gas-phase ion-pair formation e⁻ + YH(tBu)2 → YH(tBu)⁺ + tBu⁻ + e⁻
functional: ωB97M-V//ωB97X-D3(BJ)
remark: not checked against measurements
thermochemical threshold energy at 0 K: 8.03 eV

the aqueous cleavage of the Si-H bond of Si(SiH3)3-H (a cluster model of silicon) by OH⁻, 1 further explicit water, etchant at 1 mol/L, associative path
functional: B3LYP-D4/C-PCM
remark: this method missed its lab check; with so few waters the barrier may be far off
Gibbs energy rise at 25 °C (between the two points that set ωB97M-V's barrier): 69.2 kJ/mol